Calculated properties

Formula & Symmetry & System & Functional & Remark & Result & lab value \\
\hline
GdCl3 (gadolinium chloride) & #176 & (0001) facet, thickness t = 8.1 Å & DFT (LDA) & doubtful: it includes the strain energy of another functional's geometry & surface energy 0.6 J/m² & - \\
HfZr2TiO8 & #6 & H_i×, 24 atoms/cell & DFT-PBEsol & - & largest shift of a host atom 0.244 Å & - \\
δ′-niobium nitride(11-20) surface & - & thickness t = 7.4 Å & DFT-PBE & - & calculated band gap 0.0 eV & bulk NbN (δ, cubic, Fm-3m): band gap = 0 eV (a metal, no gap) \\
Au2In3Sn & #166 & - & DFT-PBEsol & - & calculated band gap 0.0 eV & - \\
IrCuAl2 & #67 & Pb_Al (12-fold site), on 1 of 16 sublattice sites & DFT-PBE & - & lattice constant a 5.203 Å; lattice constant b 8.174 Å; lattice constant c 5.281 Å; mean distance from the doped site to its 12 nearest neighbours 2.828 Å; change in volume per atom 2.980 % & - \\
YScInN3 & Imm2 & (010) surface, 9.5 Å film & DFT-PBE & - & electron affinity 2.6 eV & - \\
InS & - & sheet & DFT-r2SCAN & - & ionization energy 6.6 eV & - \\
NaBiSe2 & #160 & - & DFT-PBEsol & - & volume 33 Å³ per atom & - \\
In2AlN3 & Cmc21 & neutral N vacancy (next to 2 Al and 2 In), 24-atom cell, from the pure elements & PET-OMat-S (machine-learned potential) & - & formation energy 2.5 eV & - \\
Ni3Sn4(001) surface & #12 & thickness t = 15.0 Å & DFT-r2SCAN & - & density of states within about 0.2 eV of the Fermi level 0.518 states/eV per atom & - \\
AlCu & P4/mmm & (110) surface, 4.0 Å film & DFT (LDA) & doubtful: it includes the strain energy of another functional's geometry & surface energy 1.7 J/m² & - \\
Li8TiO6 & P63cm & neutral O interstitial, 30-atom cell & DFT-PBEsol & - & largest shift of a host atom 0.942 Å & - \\